DFT results

rhombohedral Cd3Zn4Se7 (space group R3m), -1% equibiaxial strain in (0001)
functional: DFT-PBEsol
energy relative to the unstrained cell: 1.592 meV/atom
mean in-plane stress, positive in tension: -1.041 GPa

orthorhombic AuC2N3 (space group Cmcm), +2.4% biaxial (001) strain at constant perpendicular cell length
functional: r2SCAN+rVV10
energy relative to the unstrained cell: 1.992 meV/atom
mean in-plane stress, positive in tension: 0.907 GPa

sanmartinite (ZnWO4), -1% [010] uniaxial strain
functional: r2SCAN+SOC
energy relative to the unstrained cell: 0.518 meV/atom
uniaxial stress, positive in tension: -1.537 GPa

orthorhombic Cu2SnS3 (space group Imm2), +1% equibiaxial strain in (001)
functional: MACE-MPA-0 (machine-learned potential)
energy relative to the unstrained cell: 0.769 meV/atom
mean in-plane stress, positive in tension: 0.597 GPa